First-principles data

Crystal & Space group & Case & Theory & Remark & Result \\
\hline
orthorhombic Ti$_{2}$Ta$_{2}$CoAl$_{7}$ & Imm2, No. 44 & - & SevenNet-l3i5 (machine-learned potential) & - & cell volume per atom 15.4 A^3/atom \\
CdPtF6 & P-31c & - & SevenNet-0 (machine-learned potential) & - & G$_{H}$ 13.48 GPa; polycrystalline Young's modulus (Hill) 35.88 GPa; c$_{11}$ 44.73 GPa; c$_{12}$ 24.57 GPa; c$_{13}$ 31.09 GPa; c$_{33}$ 63.36 GPa \\
Li2BaSiSe4 & I-42m & - & DFT-PBEsol & - & formation energy -1.23 eV per atom \\
tetragonal Ta$_{4}$Os$_{2}$NiPdSn$_{4}$ & I-4, No. 82 & +1.5% equibiaxial strain in (001) & PET-OMat-S+D3(BJ) (machine-learned potential) & - & cell volume per atom 19.6 A^3/atom \\
monoclinic C$_{13}$H$_{10}$N$_{4}$O$_{5}$ & C2, No. 5 & +1.5% equibiaxial strain in (010) & r2SCAN+D3(BJ) & - & m$_{e}$* 4.03 m0 \\
monoclinic C$_{18}$H$_{8}$N$_{4}$O$_{2}$ & P2$_{1}$/c, No. 14 & 1 GPa & MACE-MPA-0+D3(BJ) (machine-learned potential) & doubtful: it relaxed to a cell whose proportions differ from the given one's by over 8%; without LO-TO splitting & highest-frequency Γ mode without LO–TO splitting 3199 cm-1 \\
orthorhombic KNa$_{2}$MnO$_{3}$ & Pnma, No. 62 & - & PBE+U & - & maximum spin magnetic moment on a single atom 3.890 Bohr magnetons \\
tetragonal Mg$_{2}$CdTe$_{3}$ & I4/mmm, No. 139 & - & DFT-r2SCAN & - & cell volume per atom 27.0 A^3/atom \\
Mg3HgSe4 & Pmm2 & on the lattice of Cd3HgSe4 & DFT-HSE06 & - & m$_{e}$* 0.18 m0 \\
tetragonal Ti$_{4}$CuNi & P4/mmm, No. 123 & - & DFT-HSE06 & - & formation energy -0.19 eV per atom \\
cubic Ba$_{2}$SrRuO$_{6}$ & Fm-3m, No. 225 & - & DFT-PBEsol & doubtful: two programs disagree under PBEsol & G$_{H}$ 28.89 GPa; polycrystalline Young's modulus (Hill) 79.93 GPa; ν$_{H}$ 0.383; aggregate compressional wave velocity V$_{P}$ 5.020 km/s; polycrystalline transverse sound velocity 2.183 km/s; θ$_{D}$^el 295.5 K \\
monoclinic HfZrSe$_{6}$ & Pm, No. 6 & with the lattice vectors of HfZrS$_{6}$ & rev-vdW-DF2 & - & electronic density of states near the Fermi level (within about 0.2 eV) 0.269 states/eV per atom \\
CaMgGe2P4 & I-4 & - & DFT-r2SCAN & - & formation energy -0.46 eV per atom \\
orthorhombic VPt$_{3}$ & Pmmn, No. 59 & - & MEAM (force field) & - & θ$_{D}$^el 322.9 K \\
cubic NiH$_{3}$ & Pm-3m, No. 221 & - & DFT-r2SCAN & - & electronic density of states near the Fermi level (within about 0.2 eV) 0.211 states/eV per atom; mean magnitude of the group velocity on the Fermi surface 6.247 10⁵ m/s \\
orthorhombic Mo$_{2}$NiPt & Pmm2, No. 25 & 6 GPa & DFT-HSE06 & - & electronic density of states near the Fermi level (within about 0.2 eV) 0.503 states/eV per atom; mean magnitude of the group velocity on the Fermi surface 5.061 10⁵ m/s \\